Calculated properties

Task: estimate the DFT (PBEsol) result for NbP in No. 109.
Answer: volumetric mass density 6.622 g/cm3, mean nearest-neighbor separation 2.517 Å, lattice parameter a 3.319 Å, unit-cell edge length c 11.28 Å and mean bond length between the Nb site and its 6 nearest neighbours 2.521 Å
In the lab, NbP (I41md) shows a density of 6.54 g/cm³ (tetragonal, theoretical density) and a = 3.334, c = 11.378 Å (β, NbAs type).